Computed values

formula & symmetry & theory & film's extinction coefficient k at 193 nm & film's refractive index n at 193 nm \\
\hline
V6RhSi & Pm-3 & r²SCAN, with independent particles & 2.44 & 1.34 \\